Computed values

At the SOGGA level, boron on the carbon site (BC) in Zr2AuC (P6_3/mmc, #194) (1 of 8 replaced) shows a DOS within ~0.4 eV of EF of 0.710 states/eV per atom.
According to PBEsol+SOC, MnFe2Co3 (Cmmm, #65) has a net magnetic moment μ of 2.0 μB per atom.
According to HISS, a (110) film of Mg2Sc2MnS6 (about 10 Å thick (on the ordered crystal's own axes), with Se for the outermost S) has a VBM depth below vacuum of 6.4 eV.
At the PBEsol level, the CrIr5 (10-10) surface (P-62m, #189) (film thickness 16.2 Å) shows a work function Φ of 5.2 eV.
According to OFR2, bismuth on the zirconium site (BiZr) in Y5Zr3N8 (R-3m, #166) (1 of 6 replaced) has a DOS within ~0.4 eV of EF of 0.189 states/eV per atom.
According to TM, bismuth on the cadmium site (BiCd) in MgCdSeTe (R3m, #160) (1 of 16 replaced) (remark: doubtful: the moment doesn't fit the electron count, so bands are partly filled on this k-mesh) has a total spin magnetic moment of the cell of 0.750 Bohr magnetons and a maximum site-projected spin moment of 0.190 Bohr magnetons.
According to r2SCAN, a neutral sulfur vacancy defect (VS) in Rb4SSe (P4/mmm, #123) (48-atom supercell, referenced to the pure elements) has a formation energy E_f of 4.2 eV.
At the r²SCAN+SOC level, ditantalum silicide (Pnma, #62) shows a DOS within ~0.4 eV of EF of 0.315 states/eV per atom.
According to r2SCAN, VNiGa2 (P4/mmm) has a DOS within ~0.2 eV of EF of 0.493 states/eV per atom and a mean carrier speed at the Fermi energy of 3.711 10⁵ m/s.
At the r²SCAN+D3(BJ) level, HfZrTiSnS8 (P2/m, #10) shows a median photon energy hν for optical transitions of 4.092 eV and a mixing energy relative to HfZrSn2S8 and HfZrTi2S8 in the P2/m structure of 5.116 meV per atom.
According to r²SCAN+D3(BJ)-ATM, the α-vanadia (100) surface (Pmmn, #59) (film thickness 3.5 Å) has a conduction band minimum below the vacuum level of 5.2 eV. As measured, V2O5 (Pmmn) has an electron affinity of 6.46 eV.
At the r²SCAN+rVV10 level, a neutral germanium vacancy defect (VGe) in SnGeBi2Te5 (R3m, #160) (36-atom supercell, referenced to the pure elements) shows a formation energy E_f of 1.2 eV.
At the r²SCAN+rVV10 level, iridium on the cobalt site (IrCo) in CoNi2Zn (I4/mmm, #139) (1 of 8 replaced) shows a DOS within ~0.4 eV of EF of 0.770 states/eV per atom, a spin polarization ratio near the Fermi energy of -57.81 %, a total spin magnetic moment of the cell of 21.43 Bohr magnetons and a maximum site-projected spin moment of 2.007 Bohr magnetons.
At the MACE-MPA-0 (machine-learned potential) level, iron on the palladium site (FePd) (site 1 of 3) in Pd3Ni (C2/m, #12) (1 of 24 replaced) shows a ΔE_sub of -0.5 eV.
According to r2SCAN, a thin film exposing the (10-10) face of ScZr2Zn6 (~13 Å thick ({11-20} of the parent hexagonal lattice), outermost Zn replaced by Li) has a work function Φ of 4.0 eV.
At the PBEsol level, a neutral selenium vacancy defect (VSe) (next to 2 Sn and 1 Ti) in a sheet of TiSnS3Se (supercell size: 36 atoms) (remark: doubtful: the moment doesn't fit the electron count, so bands are partly filled on this k-mesh) shows a total spin magnetic moment of the cell of 1.003 Bohr magnetons and a maximum site-projected spin moment of 0.224 Bohr magnetons.